the reaction SiH3OC(CH3)(CHC(CH3)(O))* → acac* + SiH3* on Rh(100), acac: acetylacetonate / RPBE//rev-vdW-DF2 (remark: it probably has a faster way to split; only an estimate, as no saddle converged; a reactant or product has no intact minimum) / energy of the transition state relative to the gas-phase reactant 0.29 eV
bond cleavage in CH$_{3}$OH* to yield CH$_{2}$OH* and H* on Ir(111) with an acetylacetonate adlayer of 1.9 ligands nm⁻², 1.61 nm² cell, acac: acetylacetonate / rev-vdW-DF2 (remark: this method missed its lab check on clean surfaces' barriers; any barrier to entering the layer is left out) / energy of the transition state relative to the gas-phase reactant -0.13 eV
reaction Ru(CH2CHCHCH2)(PhEt)* → Ru(cyclo[C(CH2CH2)CHCHCHCHCH])(CH2CHCHCH2)* + H* on Ru(10-15) precovered with 5.9 NH per nm², 1.69 nm² cell, PhEt: ethylbenzene / RPBE//rev-vdW-DF2 (remark: the barrier may be far too high, as the path may not begin at the reactant's lowest pose; the layer rearranges into a higher form than its reference, and a lower one may exist; the search may have missed a lower arrangement of the layer) / energy of the transition state relative to the gas-phase reactant 1.80 eV
Si$_{2}$H$_{6}$* → SiH$_{3}$SiH$_{2}$* + H* on Mo(321) already carrying 10.8 × 10¹⁴ F adatoms/cm², slab cell with a surface area of 1.11 nm² / RPBE//rev-vdW-DF2 (remark: the saddle is mainly another motion than the bond's breaking) / energy of the transition state relative to the gas-phase reactant 0.43 eV